At the HSE06 on r2SCAN+rVV10 geometries level, Mg substituting for Ga paired with O substituting for N at the 180° domain wall on (10$\bar{1}$0) in wurtzite GaN (zigzag inversion domain boundary (IDB*), charge state q = 0, defect at fractional coordinates (0.333, 0.667, 0) and (0.333, 0.667, -0.5) of the non-polar parent cell, one defect per 99 Å² of wall, planar wall motion) (remark: not checked against measurements) shows a barrier for the wall to step through the defect (easier direction) of 3.241 eV, a barrier for the wall to step through the defect (harder direction) of 3.267 eV, a highest overall climb for the wall to pass the defect (easier direction) of 3.526 eV, a highest overall climb for the wall to pass the defect (harder direction) of 3.920 eV and a barrier for the same area of wall without the defect of 3.425 eV. According to DFT-PBEsol, the band of the antisymmetric Si-H stretch of SiH3 bonded to Si (one mode per cell) at the reacting site after the step Si2H6(g) → Si2H5* + H* (at an adatom and the nearest rest atom (bare Si and bare Si)) on clean Si(111)-2×2 with adatoms (in-plane cell area of 1.5 nm²) (remark: not checked against measurements; the product may have lower forms; rough, from few k-points) has an infrared intensity (per cell, summed over both in-plane directions) of 27 km/mol.